First-principles data

LDA run on In3Ga2P5 (I-4m2), -2.4% uniaxial strain along [100] finished: CBM effective mass = 0.08 m_0
HSE06 run on titanium tetrabromide (TiBr4) (C2/c) finished: calculated smallest direct gap = 2.830 eV